Cl segregated at the Σ5 (310)[001] symmetric tilt grain boundary in fcc Ir (Γ = 1/0.94 atoms/nm²) was studied in RPBE (remark: only its sign in r2SCAN was checked against measurements), where its Rice-Wang change in work of separation per solute atom, solute left in its as-cleaved position (negative if embrittling) equals -3.85 eV.
Within RPBE, oxygen at the Σ7 (321)[-111] symmetric tilt grain boundary in body-centered cubic molybdenum (Γ = 1/0.93 atoms/nm²) (remark: only its sign in r2SCAN was checked against measurements) is found to have an effect of solute on work of separation, per solute atom, Rice-Wang (positive = cohesion-enhancing, negative = embrittling), ground-state solute site on either fracture surface of -1.98 eV.
Within PBEsol, Cl substituting for Al at the Σ7 (321)[-111] symmetric tilt grain boundary in CsCl-type NiAl (Γ = 1/0.92 atoms/nm²) (remark: not checked against measurements) is found to have an effect of solute on work of separation, per solute atom, Rice-Wang (positive = cohesion-enhancing, negative = embrittling), ground-state solute site on either fracture surface of -3.08 eV.
Within PBEsol, S at the (11-23)[1-100] symmetric tilt grain boundary in hcp Ru (one solute atom per 0.83 nm²) (remark: only its sign in r2SCAN was checked against measurements) is found to have an effect of solute on work of separation, per solute atom, Rice-Wang (positive = cohesion-enhancing, negative = embrittling), ground-state solute site on either fracture surface of -2.80 eV.
Within RPBE, Hf segregated at the Σ5 (310)[001] symmetric tilt grain boundary in fcc Cu (Γ = 1/0.81 atoms/nm²) (remark: only its sign in r2SCAN was checked against measurements) is found to have an effect of solute on work of separation, per solute atom, Rice-Wang (positive = cohesion-enhancing, negative = embrittling), ground-state solute site on either fracture surface of 1.25 eV.
Within RPBE, substitutional Mo on Ni sites at the (110) twin boundary of MnP-type NiSi (Γ = 1/0.68 atoms/nm²) (remark: not checked against measurements; the fracture surfaces are metastable) is found to have an effect of solute on work of separation, per solute atom, Rice-Wang (positive = cohesion-enhancing, negative = embrittling), ground-state solute site on either fracture surface of 0.17 eV.
Within r2SCAN, Mn→Rh substitution (Mn in place of Rh) at the Σ3 (111)[1-10] symmetric tilt GB in CsCl-structure RhAl (Γ = 1/0.61 atoms/nm²) (remark: not checked against measurements; the fracture surfaces are metastable) is found to have an effect of solute on work of separation, per solute atom, Rice-Wang (positive = cohesion-enhancing, negative = embrittling), ground-state solute site on either fracture surface of -1.42 eV, a work of separation with solute minus that without, per area (solute at the most stable site of either fracture surface) of -0.37 J/m² and an E_seg^FS (substitutional in bulk RhAl → lowest-energy site on either fracture surface, negative = bound) of -1.82 eV.
Within RPBE, interfacial Ti in the Rh(111)/Ta-TaN(0001) coincidence interface (Ta-terminated TaN, WC structure type) (Γ = 1/1.00 atoms/nm², 16:13 interface supercell, twisted by 13.9°, TaN lattice strained 1.5% and 1.5%) (remark: the same calculation in r2SCAN missed its lab check; an idealized interface, with no sites tried inside the TaN; the conductor would break within itself first) is found to have an effect of solute on work of separation, per solute atom, Rice-Wang (positive = cohesion-enhancing, negative = embrittling), TaN-side fracture surface carrying the solute of 2.05 eV.